First-principles data

[r2SCAN+rVV10] GeTe(001) [Pnma], terminated by Ge over 2 Te: tensile surface stress averaged over directions = 0.5 N/m